With r2SCAN meta-GGA, we obtain for NbVReMoB4 (Amm2) (-0.5% equibiaxial strain in (100)) a D(E) averaged from about 0.4 eV below to about 0.4 eV above E_F of 0.405 states/eV per atom, a strain energy of 1.020 meV/atom and an average in-plane normal stress (+ tensile, − compressive) of -3.150 GPa.

Calculations on Ca5Mn5O13 (P4/m) with DFT (PBEsol) (remark: not the ground state) yield a D(E) averaged from about 0.4 eV below to about 0.4 eV above E_F of 0.136 states/eV per atom, a spin polarization near E_F of 26.70 % and a highest spin magnetic moment among all atomic sites of 3.126 Bohr magnetons.

With r2SCAN meta-GGA, we obtain for Ta3FeCo7Sn (R3m) (external pressure of 3 GPa) a D(E) averaged from about 0.4 eV below to about 0.4 eV above E_F of 1.063 states/eV per atom, a spin polarization near E_F of -19.94 % and a highest spin magnetic moment among all atomic sites of 2.236 Bohr magnetons.

With optB88-vdW, we obtain for MnPt9Au2 (P4/mmm) a D(E) averaged from about 0.4 eV below to about 0.4 eV above E_F of 0.943 states/eV per atom, a spin polarization near E_F of 6.86 % and a highest spin magnetic moment among all atomic sites of 3.646 Bohr magnetons.

Calculations on WMo4Si3 (I4/mcm) with mBEEF yield a D(E) averaged from about 0.4 eV below to about 0.4 eV above E_F of 0.632 states/eV per atom.

With vdW-DF2, we obtain for Nb7Pt (R-3m) a D(E) averaged from about 0.4 eV below to about 0.4 eV above E_F of 0.860 states/eV per atom.

Calculations on CrIn2Se2S2 (Imma) (without spin polarization) with DFT (PBEsol) yield a D(E) averaged from about 0.4 eV below to about 0.4 eV above E_F of 0.801 states/eV per atom and an energy referenced to the state obtained from a ferromagnetic (FM) initial guess of 814.2 meV per Cr atom.

With BEEF-vdW, we obtain for Y2Au2ZnHg2 (P-1) (P-1 order with 75% unlike pairs) (remark: doubtful: a label or description may not fit the structure that was computed) a D(E) averaged from about 0.4 eV below to about 0.4 eV above E_F of 0.526 states/eV per atom.